DFT (r2SCAN) predicts that hafnium at the Σ5 (210)[001] symmetric tilt grain boundary in fcc copper (one solute atom per 0.86 nm²) (remark: this method missed its lab check) has a segregation energy from a substitutional site in bulk Cu (negative if bound) (most stable site) of -0.93 eV.